We ran MS2 on GeBr2 (space group P63mc) and found that its harmonic mean of the directional hole effective masses is 1.761 m_0.
When IrNiCuAl2 (space group P3m1) (under an applied pressure of 3 GPa) is calculated with PBEsol+DMFT, the QP mass enhancement is 1.081.
When MnRu4Si3 (space group I4/mmm) is calculated with DFT (PBEsol), the vL (polycrystal) is 6.959 km/s, the polycrystalline transverse sound velocity is 3.735 km/s and the θD from elastic constants is 536.4 K.
When Pt3S4 (space group C2/m) is calculated with r²SCAN+rVV10, the near-Fermi-level density of states (DOS, window half-width ≈ 0.2 eV) is 0.392 states/eV per atom.
When Sc3Cd2In (space group P4/mmm) is calculated with DFT (PBEsol), the second-order elastic constant C33 is 87.35 GPa, the second-order elastic constant C44 is 65.49 GPa and the Poisson's ratio (Voigt–Reuss–Hill average) is 0.318.
We ran hybrid DFT (HSE06) on Zr2AgAuCd4 (space group Amm2) and found that its mean atomic volume is 20 Å³/atom.
We ran optB88-vdW on PtPdSi2 (space group P21/m) (-1% (100) biaxial strain) and found that its near-Fermi-level density of states (DOS, window half-width ≈ 0.2 eV) is 0.252 states/eV per atom, its elastic strain energy is 2.378 meV atom⁻¹ and its average in-plane normal stress (+ tensile, − compressive) is -2.394 GPa.
When C4H12I4N2 (space group P-1) (under an applied pressure of 3 GPa) is calculated with DFT (PBEsol), the calculated Eg^dir is 1.703 eV.